Computed values

We ran GFN1-xTB (tight binding) on Al substituting for Si (next to 6 Si) in GeSi7 in R-3m (1 in 28) and found that its DOS near E<sub>F</sub> (about ±0.4 eV) is 0.689 states/eV per atom.
When Cu substituting for Pd (site 1 of 3) in Ca6Pd5 in C2/m (1 in 15) is calculated with DFT-r2SCAN, the DOS near E<sub>F</sub> (about ±0.4 eV) is 0.370 states/eV per atom.
We ran DFT-PBEsol on the neutral point defect O<sub>i</sub> in hexagonal Ti<sub>6</sub>TaAlC<sub>4</sub> in P-6m2 (simulation box of 48 atoms) and found that its DOS near E<sub>F</sub> (about ±0.4 eV) is 0.430 states/eV per atom.
When orthorhombic Sr<sub>2</sub>MgGa<sub>3</sub>Al<sub>4</sub> in C222 is calculated with HSE12s, the DOS near E<sub>F</sub> (about ±0.4 eV) is 0.228 states/eV per atom.